First-principles data

| crystal | symmetry | case | functional | net moment [μB/atom] | lab value |
|---|---|---|---|---|---|
| Mn2PtGe | P4/mmm | -3.6% uniaxial strain along [100] | HSE12 | 2.17 | - |
| Co₂MnY₂ | Immm, no. 71 | - | TM | 0.69 | - |
| CoPd₇ | Fm-3m, no. 225 | - | PBEsol | 0.58 | - |
| GaCrCu₂O₄ | C2/m, no. 12 | - | PBEsol | 0.00 | - |
| 1T-MnSe2 | P-3m1 | - | rVV10 | 0.96 | MnSe2 (P-3m1): saturation moment per atom 1.3 μB (monolayer, film, approximate, MBE-grown on GaSe-seeded GaAs) |
| VNa₂I₃F | Immm, no. 71 | - | r2SCAN | 0.43 | - |
| Tb2O2S | P-3m1 | - | WC | 2.40 | - |
| CrPb₂O₄ | I4/mmm, no. 139 | constrained to the Ba₂CrO₄ lattice | LDA | 0.29 | - |